First-principles data

formula & symmetry & method & N_5d(E$_{F}$) of Ta in states/(eV·Ta atom) & N_4d(E$_{F}$) of Ru in states/(eV·Ru atom) & N_5d(E$_{F}$) of Pt in states/(eV·Pt atom) \\
\hline
Ta$_{2}$RuPt$_{6}$ & C2/m & r2SCAN & 0.44 & 0.94 & 0.41 \\